Task: estimate the r2SCAN+rVV10 result for a neutral Co-on-Ni antisite (Co_{Ni}) in rhombohedral Co2PtNiAl4 (R-3m) (32-atom host supercell).
Answer: D(E) averaged from about 0.4 eV below to about 0.4 eV above EF 0.247 states/eV per atom, spin polarization near the Fermi level 32.37 %, total magnetic moment per cell 9.412 μB and maximum local spin moment 1.199 μB

Task: estimate the vdW-DF-C09 result for the (110) surface of AgCu (P4/mmm) (4.1 Å film) (remark: doubtful: it includes the strain energy of another functional's geometry).
Answer: surface energy σ 1.7 J/m^2